Simulation summary

RaAl4S7 in Pmn21
functional: r²SCAN
energy above hull (E$_{hull}$): 0.0 meV/atom
E$_{coh}$ per atom: 4.58 eV atom⁻¹
mass per unit volume: 3.30 g/cc
ΔE$_f$ with SOC: -1.533 eV atom⁻¹

Li$_4$(BH$_4$)(NH$_2$)$_3$ in I2$_1$3
functional: r²SCAN
electron Fröhlich parameter α$_e$: 2.60
electron polaron binding energy: 171 meV
polaron mass for electrons: 1.1 m_e
hole polaron coupling constant (Froehlich alpha): 8.81
average ħω_LO: 63 meV

PrNiGa in Pnma
functional: r²SCAN
phonon cutoff energy: 26 meV

BaSrZn$_2$O$_2$Se$_2$ in P3m1
functional: r²SCAN
remark: signs depend on the cell's orientation
linear electro-optic coefficient r$_{33}$: -3.30 pm/V
linear electro-optic coefficient r$_{22}$: 0.67 pm/V
linear electro-optic coefficient r$_{13}$: -0.19 pm/V
linear electro-optic coefficient r$_{51}$: -0.18 pm/V

Ta5GeB2 in I4/mcm
functional: r²SCAN
remark: without LO-TO splitting
ω$_{max}$(Γ): 595 cm^-1

α-BiB3O6 in C2, holes
functional: HSE06 + spin-orbit coupling
S at carrier concentration 1e+18 cm⁻³ and T = 300 K: 636 μV K⁻¹
S at carrier concentration 1e+19 cm⁻³ and T = 300 K: 438 μV K⁻¹
S at carrier concentration 1e+20 cm⁻³ and T = 300 K: 244 μV K⁻¹
S at carrier concentration 1e+21 cm⁻³ and T = 300 K: 69 μV K⁻¹

RbLaNb2O7 in Imma, holes
functional: r2SCAN + spin-orbit coupling
remark: The holes are so heavy that they may hop rather than move in bands, which the calculation assumes
peak thermoelectric power factor per relaxation time at 300 K: 8.1 ×10¹⁰ W/(m K² s)
peak thermoelectric power factor per relaxation time at 600 K: 12 ×10¹⁰ W/(m K² s)
peak thermoelectric power factor per relaxation time at 900 K: 15 ×10¹⁰ W/(m K² s)

W$_3$MoSe$_6$S$_2$ in P3m1
functional: r2SCAN + spin-orbit coupling
remark: The undoped crystal's own electrons and holes change the coefficient by 10 μV/K or more up to 10¹⁸ per cm³ at 600 K and up to 10¹⁹ at 900 K, and the second set's often at heavier doping and lower temperature too. Those values, of which some even have their sign reversed, hang on the gap, and on giving electrons and holes the same relaxation time. r2SCAN usually makes a gap too narrow. HSE06 gives these bands a gap of 0.78 eV
S (undoped, 300 K): -254 μV K⁻¹
S (undoped, 600 K): -139 μV K⁻¹
S (undoped, 900 K): -94 μV K⁻¹

LiScSiO4 in Pnma, holes
functional: r2SCAN + spin-orbit coupling
S at carrier concentration 1e+18 cm⁻³ and T = 900 K: 825 μV K⁻¹
S at carrier concentration 1e+19 cm⁻³ and T = 900 K: 626 μV K⁻¹
S at carrier concentration 1e+20 cm⁻³ and T = 900 K: 428 μV K⁻¹
S at carrier concentration 1e+21 cm⁻³ and T = 900 K: 227 μV K⁻¹

Sc4RhIr2 in R-3m
functional: r²SCAN
temperature coefficient of resistance (TCR) at 300 K: 0.37 % per K
77 K resistivity: 3.4 uOhm cm
ρ$_{wire}$ (8 nm, 300 K, best of three axes): 40 uOhm cm
current-weighted electron mean free path at 300 K: 7.6 nm
τ$_{Drude}$ (300 K): 15 fs
electronic contribution to the thermal conductivity at 300 K (Wiedemann–Franz law): 32 W/(m·K)

Cu$_2$AlCrO$_4$ in P$\bar{3}$m1
functional: HSE06
high-frequency relative permittivity: 5.10
optical refractive index: 2.26
birefringence Δn: 0.275
reflectance R (hν < E$_g$): 0.149
α$_e$: 11.4 Å³ per formula unit

Bi$_2$Sn$_3$Te$_2$S$_4$ in R$\bar{3}$m
functional: HSE06 + spin-orbit coupling
undoped thermopower at 300 K with ∇T along a: -60 μV K⁻¹
undoped thermopower at 600 K with ∇T along a: -30 μV K⁻¹
undoped thermopower at 900 K with ∇T along a: -19 μV K⁻¹

LiBaGe$_2$ in Pnma
functional: r2SCAN + spin-orbit coupling
remark: The undoped crystal's own electrons and holes change the coefficient by 10 μV/K or more up to 10²¹ per cm³ at 300 K, up to 10²¹ at 600 K and up to 10²¹ at 900 K, and the second set's often at heavier doping and lower temperature too. Those values hang on the overlap, and on giving electrons and holes the same relaxation time. r2SCAN can close a real gap. HSE06 gives these bands no gap
intrinsic electron or hole concentration at 300 K: 2.1e+21 per cm³
intrinsic electron or hole concentration at 600 K: 2.1e+21 per cm³
intrinsic electron or hole concentration at 900 K: 2.2e+21 per cm³

NH$_4$TiOF$_3$ in Pma2
functional: r²SCAN
refractive index for light polarized along the a axis: 2.070
refractive index n$_b$ (E ∥ b): 1.628
refractive index n$_c$ (E ∥ c): 1.614

AgB$_3$O$_5$ in Pna2$_1$, temp. 300 K
functional: r²SCAN
intragrain lattice thermal conductivity along a for a grain size of 100 nm: 1.9 W/(m·K)
phonon thermal conductivity in the b direction inside one 100 nm grain: 1.9 W/(m·K)
lattice thermal conductivity κ$_L$ of an individual 100 nm crystallite along the c axis: 2.4 W/(m·K)

Rh2CuB in Cmcm
functional: r²SCAN
phonon energy at 50% accumulation of the 77 K electrical resistivity: 15 meV